* manganese triiodide (MnI<sub>3</sub>) (space group #193), parallel magnetic moments: rev-vdW-DF2+SOC magnetization M 1.01 μB/atom
* Ba2SrIrSe6 (space group Fm-3m): LAK theoretical VBM–CBM gap 0.00 eV